Mn3FePd3Ni [Imm2], +3% uniaxial strain along [100]
functional: AM05
remark: not the ground state
computed band gap: 0.00 eV

Ca2RuNbO6 (calcium ruthenium niobium oxide) [I4/m, No. 87]
functional: revPBE
formation energy: -2.41 eV per atom

24R-SiC, under biaxial strain of -1.2% in the (0001) plane
functional: MEAM (force field)
energy relative to the unstrained cell: 5.137 meV/atom
mean in-plane stress, positive in tension: -6.683 GPa

Si2Bi2O [I4/mmm, No. 139], at p = 1 GPa
functional: DFT-PBE
change in volume: -2.510 %